DFT results

Sr3Pd4In2 (space group C2/m) by r2SCAN -> permittivity at 633 nm (ε1) -5.2, permittivity at 633 nm (ε2) 8.1
AgCa₃Ga₃Ge₂ (space group P6̄2m, No. 189) by r2SCAN -> permittivity at 633 nm (ε1) 6.3, permittivity at 633 nm (ε2) 35
Ba2AgAu4Si3 (space group P-4m2) by r2SCAN -> permittivity at 633 nm (ε1) 0.14, permittivity at 633 nm (ε2) 17
Ba2MgPd4Ga3 (space group P-4m2) by r2SCAN -> permittivity at 633 nm (ε1) -9.4, permittivity at 633 nm (ε2) 12
Zr2AlN (space group R-3m) by r2SCAN -> permittivity at 633 nm (ε1) 3.8, permittivity at 633 nm (ε2) 23
AgPd₃S (space group Pma2, No. 28) by r2SCAN -> permittivity at 633 nm (ε1) 0.43, permittivity at 633 nm (ε2) 13
Ag₅La₆Mg (space group Immm, No. 71) by r2SCAN -> permittivity at 633 nm (ε1) -4.0, permittivity at 633 nm (ε2) 12
SrYPt2Ga2 (space group P-3m1) by r2SCAN -> permittivity at 633 nm (ε1) -9.1, permittivity at 633 nm (ε2) 11
HfRu₂Y (space group P4/mmm, No. 123) by r2SCAN -> permittivity at 633 nm (ε1) 1.0, permittivity at 633 nm (ε2) 18
Ga₂MgRh₂Sr (space group P3̄m1, No. 164) by r2SCAN -> permittivity at 633 nm (ε1) -5.3, permittivity at 633 nm (ε2) 16
CrGaRh₂ (space group P4/mmm, No. 123) by r2SCAN -> permittivity at 633 nm (ε1) 2.9, permittivity at 633 nm (ε2) 21
Pd8Cu2Te (space group C2/m) by r2SCAN -> permittivity at 633 nm (ε1) -8.9, permittivity at 633 nm (ε2) 21
HgMg₆Pb₂ (space group P6̄2m, No. 189) by r2SCAN -> permittivity at 633 nm (ε1) -9.5, permittivity at 633 nm (ε2) 51
BIn₂Mg₂Rh₄ (space group I4/mmm, No. 139) by r2SCAN -> permittivity at 633 nm (ε1) -1.7, permittivity at 633 nm (ε2) 13
Ag₂CuGeS₄ (space group I4̄, No. 82) by r2SCAN -> permittivity at 633 nm (ε1) 4.2, permittivity at 633 nm (ε2) 0.71
Au₂BaBiSn (space group P2₁/m, No. 11) by r2SCAN+rVV10 -> permittivity at 633 nm (ε1) -0.27, permittivity at 633 nm (ε2) 14
HfSb (space group P2₁3, No. 198) by r2SCAN -> permittivity at 633 nm (ε1) 8.3, permittivity at 633 nm (ε2) 19
PRuSb (space group P2₁/c, No. 14) by r2SCAN -> permittivity at 633 nm (ε1) 9.1, permittivity at 633 nm (ε2) 12
As₂BiSeY₄ (space group P2/m, No. 10) by r2SCAN+rVV10 -> permittivity at 633 nm (ε1) 8.5, permittivity at 633 nm (ε2) 6.8
CuMg₃Pt₁₂ (space group P4/mmm, No. 123) by r2SCAN -> permittivity at 633 nm (ε1) -14, permittivity at 633 nm (ε2) 22
Ag₄LaZn₂ (space group I4/mmm, No. 139) by r2SCAN -> permittivity at 633 nm (ε1) -9.2, permittivity at 633 nm (ε2) 23
As₂BiSn (space group R3̄m, No. 166) by r2SCAN+rVV10 -> permittivity at 633 nm (ε1) -44, permittivity at 633 nm (ε2) 38
NbRu₃Ta₂ (space group P4/mmm, No. 123) by r2SCAN -> permittivity at 633 nm (ε1) 7.6, permittivity at 633 nm (ε2) 26
La2MgAg (space group P4/mmm) by r2SCAN -> permittivity at 633 nm (ε1) -7.3, permittivity at 633 nm (ε2) 14
Sc₃SeTe₂ (space group C2/m, No. 12) by r2SCAN -> permittivity at 633 nm (ε1) -0.93, permittivity at 633 nm (ε2) 4.9
AgBaIn₂ (space group R3m, No. 160) by r2SCAN -> permittivity at 633 nm (ε1) -3.2, permittivity at 633 nm (ε2) 12
Ga₂Pd₆Pt (space group Fmmm, No. 69) by r2SCAN -> permittivity at 633 nm (ε1) -9.6, permittivity at 633 nm (ε2) 17
Au₅Ca₂Ga₃ (space group P4̄m2, No. 115) by r2SCAN -> permittivity at 633 nm (ε1) -6.6, permittivity at 633 nm (ε2) 13
Ni2SnGe (space group P-6m2) by r2SCAN -> permittivity at 633 nm (ε1) -0.45, permittivity at 633 nm (ε2) 17
Ag₂Au₈Sn (space group C2/m, No. 12) by r2SCAN -> permittivity at 633 nm (ε1) -17, permittivity at 633 nm (ε2) 8.4
OSc₆Sn₂ (space group P3̄m1, No. 164) by r2SCAN -> permittivity at 633 nm (ε1) 4.8, permittivity at 633 nm (ε2) 16
AlFe₂GaMn₂W₂ (space group P4̄m2, No. 115) by r2SCAN -> permittivity at 633 nm (ε1) 3.3, permittivity at 633 nm (ε2) 25